Computed values

scalar-relativistic ωB97M-V gives a free pair of neutral potassium and cadmium atoms (b = 0 trajectory on the lowest electronic state found, as a function of relative translational energy) (remark: not checked against measurements) a closest-approach distance at 1 eV of 2.592 angstrom, a closest-approach distance at 3 eV of 2.191 angstrom, a closest-approach distance at 10 eV of 1.749 angstrom, a closest-approach distance at 30 eV of 1.412 angstrom, a closest-approach distance at 100 eV of 1.082 angstrom and a closest-approach distance at 300 eV of 0.823 angstrom.
HSE06 predicts that a Si dangling bond (backed by two Si and one O) near the interface of SiO2 on Si0.75Ge0.25(001) strained to Si (0.7 Å into the Si0.75Ge0.25 from interface 2, total charge 0, reaction: Si-H + H′2 → Si-H′ + HH′) (remark: one path at one site in one model; this method missed its lab check) has an E(initial) w.r.t. isolated passivated site (q = 0) + gas-phase H2 of 0.79 eV and an energy of the transition state with respect to a lone neutral passivated site and a free H2 molecule of 2.24 eV.